1. amorphous indium-zinc oxide (2:1 In:Zn), O atom (neighbours In at 2.06 Å (which has 6 O), In at 2.09 Å (6 O), In at 2.12 Å (6 O); 3.69 Å from the defect) at an O vacancy holding one H (charge -1; as H on metal; the missing O was bonded to 2 In and 2 Zn; nearest metals Zn at 2.1 Å, Zn at 2.2 Å, In at 2.5 Å, In at 2.5 Å and In at 3.2 Å): r2SCAN (remark: not checked against measurements; a learned potential made the glass; the structure isn't a minimum in HSE06; it may ionize in a larger cell; metals trap two of the electrons, and in HSE06 such forms are almost never as stable as charge +1; includes a lasting rearrangement of the glass; without the cell's charged background, about 0.2 eV higher per unit of positive charge; with the core hole its sign may differ) O 1s BE shift (initial state only) vs. mean O BE of the defect-free film -0.41 eV, initial-state ΔBE(O 1s) vs. the same atom without the defect -0.77 eV
2. β-Si₃N₄, Nb_Si, charge -1, spin 1, about Cs symmetry, nucleus: Si with 4 N at 1.67 to 1.76 Å, 3.02 Å from the atom with the most spin, mean of 2 alike: r2SCAN on HSE06 geometries ∫(ρ↑ − ρ↓) dV over the atom's Voronoi cell 0.035 electrons
3. Br-doped Σ3 (111)[11̄0] symmetric tilt grain boundary in bcc Mo, one solute atom per 0.69 nm²: r2SCAN (remark: not checked against measurements) ΔE_seg,FS from substitutional bulk Mo, solute in as-cleaved position, negative if bound -6.09 eV
4. Ge on Ga's site with added H near the interface of Si3N4 on the polar faces of GaN, 3.2 Å into the GaN from interface 1, the Ga face, (0001), of GaN against Si3N4: HSE06 (remark: one site in one model) integrated spin density in charge state 0 0.00 μB